Y$_4$GeSe$_3$ (space group #13) / SevenNet-0 (machine-learned potential) / mean atomic volume 25 Å³ per atom
Na2CaBr4 (space group I4/mmm) / DFT (PBEsol) / hole eff. mass (directional harmonic avg.) 1.577 m_0
LiNbRuGe (space group F-43m) / GAM / min. optical phonon freq. at Γ (imag. as negative) 211.9 cm-1 / Δn (n$_e$ − n$_o$) 0.000
GdNbO4 (space group C2/c), -1% uniaxial strain along [010] / DFT (PBEsol) / hole eff. mass (directional harmonic avg.) 1.624 m_0 / highest spin moment of any atom 6.874 μB / strain energy per atom 0.710 meV/atom / axial stress under uniaxial loading (tensile positive) -1.838 GPa
AlAgTi (space group #194) / optB88-vdW / second-order elastic constant C$_{33}$ 159.7 GPa / second-order elastic constant C$_{44}$ 44.56 GPa / Voigt-Reuss-Hill Poisson ratio ν$_{VRH}$ 0.300 / v$_L$ (polycrystal) 5.443 km/s / shear sound speed (polycrystalline) 2.910 km/s / Debye temperature derived from elastic moduli 379.1 K
InBa$_4$ (space group #87) / DFT (PBEsol) / second-order elastic constant C$_{33}$ 28.36 GPa / second-order elastic constant C$_{44}$ 12.08 GPa / Voigt-Reuss-Hill Poisson ratio ν$_{VRH}$ 0.226 / v$_L$ (polycrystal) 2.245 km/s / shear sound speed (polycrystalline) 1.335 km/s / Debye temperature derived from elastic moduli 120.1 K
Ge$_3$Si$_3$N$_8$ (space group #5) / TASK / m$_e$* 0.42 m_0
InRh$_2$Ti$_2$ (space group #127), on the lattice of Ti2Co2In / TASK / calculated energy gap 0.0 eV